Compound, Space group, Theory, Calculated band gap [eV]
hexagonal NaSbZn, "P63/mmc, #194", RS-DDH+SOC, 1.12
triclinic AsBr3Cl3MgRb, "P1, #1", hybrid DFT (HSE06), 4.10